DFT results

CuFeHf2(110) surface in P4/mmm, no. 123, 4.4 Å slab
functional: r²SCAN
DOS within ~0.2 eV of EF: 0.714 states/eV per atom
spin polarisation in the vicinity of the Fermi level: -8.53 %
maximum site-projected spin moment: 1.773 μ_B